DFT results

| Compound | Space group | Functional | Energy of mixing ΔE_mix (reference states: CsIO3 and CsIS3, both in space group R3m) [meV/atom] |
|---|---|---|---|
| CsIS2O | Cm, no. 8 | vdW-DF2 | 57.30 |